{"formula": "gas-phase reaction AgH → Ag + H", "xc": "a collision-limit estimate on ωB97M-V//PBE0-D3(BJ)", "remark": "not checked against measurements", "log10 of the upper-bound first-order rate constant (s⁻¹) in the high-pressure limit at 200 °C": -10.9, "log10 of the upper-bound first-order rate constant (s⁻¹) in the high-pressure limit at 300 °C": -6.4, "log10 of the upper-bound first-order rate constant (s⁻¹) in the high-pressure limit at 400 °C": -3.2}
{"formula": "elemental silicon", "sg": "Fd-3m, No. 227", "case": "(210) cleavage, cut between atomic planes 0.61 Å apart", "xc": "PBEsol on rescaled r2SCAN geometries", "remark": "not checked against measurements; may be of another magnetic state", "work of cleavage into two relaxed (1×1) surfaces [J m-2]": 3.13, "sum of the unrelaxed surface energies of the two cleavage faces (γ_1 + γ_2) [J m-2]": 4.29, "critical stress σ_c for rigid cleavage, estimated at the r²SCAN peak-stress opening [GPa]": 28.7}
{"formula": "the reaction cyclo[CH2CH2CH2CHCH]* → cyclo[CH2CH2CHCHCH]* + H* on Co(0001)", "xc": "harmonic transition-state theory on optB88-vdW//rev-vdW-DF2", "remark": "the same calculation in rev-vdW-DF2 missed its lab check on barriers", "log10(k_f/s⁻¹) at 200 °C": 9.2, "log10(k_f/s⁻¹) at 300 °C": 9.9, "log10(k_f/s⁻¹) at 400 °C": 10.4, "300 °C reverse rate constant per site at unit coverages, log10(k/s⁻¹)": 8.4, "log10 of the reactive sticking probability at 300 °C": 0.0}
{"formula": "the reaction SiF2I* → SiF2* + I* on Si-terminated hexagonal MoSi2(10-11)", "xc": "optB88-vdW//rev-vdW-DF2", "remark": "not checked against measurements; the surface itself rearranges", "reaction energy E_rxn, non-interacting separate adsorbates [eV]": -0.61}
{"formula": "gas-phase silyl-transfer TS leading from the reactants InCl3 and SiH2Cl2 to the products In(SiHCl2)Cl2 and HCl", "case": "singlet path", "xc": "ωB97X-D3(BJ)", "bond-forming H···Cl distance [Å]": 1.59, "Mayer bond order (MBO) of the H–Cl bond being formed": 0.45}
{"formula": "the aqueous conversion of [TiO(H2O)5]²⁺ (octahedral, singlet) to [TiO(H2O)6]²⁺ (pentagonal bipyramidal, singlet)", "case": "balanced by liquid water", "xc": "PBE0-D3(BJ)/SMD//B3LYP-D4 with no outer waters", "remark": "not checked against measurements", "standard Gibbs energy change (ΔG°, 25 °C) [kJ mol⁻¹]": 35.7}
{"formula": "elemental tantalum", "sg": "Im-3m, No. 229", "case": "palladium at a substitutional site (Pd_Ta)", "xc": "r²SCAN", "remark": "the same calculation in PBEsol missed its lab check", "one third of the trace of the isotropic elastic dipole tensor, Tr(P)/3 (positive if the defect expands the lattice) [eV]": -5.0}
{"formula": "the aqueous cleavage of the Si-H bond of SiH(SiH3)2-H (a cluster model of silicon) by HF2⁻", "case": "4 further explicit waters, etchant at 1 mol/L, associative path", "xc": "ωB97M-V/C-PCM//B3LYP-D4", "remark": "this method missed its lab check; the change with temperature is unreliable", "log10(k_Eyring/s⁻¹) per bond at 80 °C with 1 mol/L etchant": -0.3}
{"formula": "MgO", "sg": "Fm-3m", "case": "in shear on (001) along [100], other stresses relaxed", "xc": "r²SCAN", "shear stress (true) at 1.4% applied shear strain [GPa]": 2.23, "shear stress (true) at 3.5% applied shear strain [GPa]": 5.56, "shear stress (true) at 7% applied shear strain [GPa]": 11.1, "shear stress (true) at 10.5% applied shear strain [GPa]": 16.4, "shear stress (true) at 14% applied shear strain [GPa]": 21.4, "shear stress (true) at 17.5% applied shear strain [GPa]": 25.8}
{"formula": "amorphous indium gallium zinc oxide with an atomic ratio of In:Ga:Zn = 3:1:2", "case": "O atom (bonded to 2 In, 1 Ga and 1 Zn at 1.98 to 2.26 Å), defect-free, quenched sample 6", "xc": "r²SCAN", "remark": "such values missed their lab check; a learned potential made the glass; the sign means little, as η is near 1", "nuclear quadrupole coupling constant C_Q of ¹⁷O [MHz]": -1.05, "quadrupole asymmetry parameter η": 0.92}
{"formula": "carborundum", "sg": "P63mc, No. 186", "case": "lattice Si atom given an initial recoil energy, 4H polytype, on one of the polytype's inequivalent sites, bonded to 4 C, 192-atom cell at 0 K, kicked about 3° off the line of one of its bonds, away from that neighbour, 69° from pointing at a bonded neighbour, 69° from the c axis, on a line that passes 1.6 Å from the C atom 3.2 Å ahead, one trajectory after a recoil of 24.8 eV", "xc": "HSE06 on r2SCAN geometries", "remark": "not checked against measurements", "E_stored (relaxed defect configuration) [eV]": 14.52}
{"formula": "the gas-phase dissociative electron attachment e⁻ + InMe(OMe)2 → In(OMe)2 + CH3⁻", "xc": "r2SCAN-D4//ωB97X-D3(BJ)", "remark": "not checked against measurements", "thermodynamic threshold energy at 0 K [eV]": 2.38}
{"formula": "self-diffusion along a symmetrical (11-21)[1-100] tilt grain boundary in hexagonal close-packed titanium", "xc": "r²SCAN", "remark": "this method missed its lab check", "Ti vacancy migration energy along [1-100] [eV]": 0.16, "Ti vacancy migration energy along [11-2-6] [eV]": 0.16, "self-interstitial migration barrier along [1-100] (Ti) [eV]": 0.47}
{"formula": "Pt-doped Mo(111) (one substitutional Pt in the topmost layer)", "xc": "BEEF-vdW on rescaled rev-vdW-DF2 geometries", "remark": "the same calculation in rev-vdW-DF2 missed its lab check on pure metals", "ΔE_sub (Pt from Pt(s), Mo to Mo(s)) [eV]": -1.01, "energy of segregation from the corresponding site 5.2 Å deep to this site (negative if favorable) [eV]": -1.57}
{"formula": "indium zinc oxide (amorphous, 1 In per 1 Zn)", "case": "Zn atom (bonded to 4 O; 3.48 Å from the defect) at an O vacancy holding one H (charge -1; as H on metal; the missing O was bonded to 2 In and 1 Zn; nearest metals In at 1.9 Å, Zn at 2.1 Å, In at 2.2 Å, In at 3.2 Å and Zn at 3.6 Å)", "xc": "HSE06 on r2SCAN geometries", "remark": "such values missed their lab check; a learned potential made the glass; the structure isn't a minimum in HSE06; it may ionize in a larger cell; metals trap two of the electrons, and in HSE06 such forms are almost never as stable as charge +1", "C_Q(⁶⁷Zn) [MHz]": 12.1}
{"formula": "AB-type thermal ALD process for NiSi2 on Si-terminated NiSi2(111) (A = Ni(tmeda)Cl2, B = SiH3CH3)", "case": "doses: 10 Pa for 2 s then 100 Pa for 10 s, with 5 s purges, tmeda: tetramethylethylenediamine", "xc": "a mean-field microkinetic model on rev-vdW-DF2 (worse than guessing on published processes)", "remark": "this model missed its lab check; growth from the precursor alone may be false; the model has no sink for the precursor's carbon, so any that stays limits growth; some by-products' volatility is assumed; saturation is unsure, as dense layers rebuild the surface; self-limited growth, off the film's composition, with solid C favoured", "net Ni GPC at 300 °C [atoms/nm²]": 4.2, "net Si GPC at 300 °C [atoms/nm²]": 2.3}